DFT results

| Crystal | Space group | System | Theory | Electronic DOS in a window of about ±0.2 eV centered on the Fermi energy [states/eV per atom] |
|---|---|---|---|---|
| Heusler ZrNi2In | Fm-3m | (110) surface, 8.8 Å film | MS-PBEl | 0.679 |